At the DFT (r2SCAN) level, V migration by the vacancy mechanism in Hf (P63/mmc) (on Hf's site, paired with a vacancy of Hf) shows a magnetic moment of V (in the lowest state) of 2.33 μB, a relaxation volume (in the lowest state) of -13.8 Å³ and a shortest V-Hf distance (in the lowest state) of 3.01 Å.
According to DFT (r2SCAN), V migration by the vacancy mechanism in Ti2AlN (P63/mmc) (on Al's site, paired with a vacancy of Al) has a magnetic moment of V (at the transition state) of 1.99 μB, a relaxation volume (at the transition state) of 2.3 Å³, a shortest V-Ti distance (at the transition state) of 2.80 Å and a shortest V-Al distance (at the transition state) of 2.89 Å.
According to PBEsol on r2SCAN geometries, vanadium incorporated on the tantalum sublattice in N<sub>2</sub>TaTi (I4<sub>1</sub>/amd) (alloy with an ordered atomic arrangement) has a magnetic moment of V of 0 μB.
At the optB86b-vdW on r2SCAN geometries level, vanadium incorporated on the titanium sublattice in NTi (Fm-3m) shows a magnetic moment of V of 0 μB.